{"formula": "Nb6CdIn", "sg": "Pm-3", "xc": "MACE-MPA-0 (machine-learned potential)", "bulk modulus [GPa]": 117}
{"formula": "Ag2TaSbO6", "sg": "R-3", "xc": "MACE-MPA-0 (machine-learned potential)", "bulk modulus [GPa]": 158}
{"formula": "InAlO3", "sg": "R3c", "xc": "GGA-PBEsol", "bulk modulus [GPa]": 184}
{"formula": "Hf3CN2", "sg": "Immm", "xc": "MACE-MPA-0 (machine-learned potential)", "bulk modulus [GPa]": 294}
{"formula": "TaCo2Ni", "sg": "R-3m", "xc": "SevenNet-0 (machine-learned potential)", "bulk modulus [GPa]": 248}
{"formula": "Ti4C3N", "sg": "Pm-3m", "xc": "GGA-PBEsol", "bulk modulus [GPa]": 278}
{"formula": "LaY3Zr4O14", "sg": "R-3m", "xc": "SevenNet-0+D3(BJ) (machine-learned potential)", "bulk modulus [GPa]": 164}
{"formula": "Ga5As4Sb", "sg": "R3m", "xc": "SevenNet-0 (machine-learned potential)", "bulk modulus [GPa]": 52}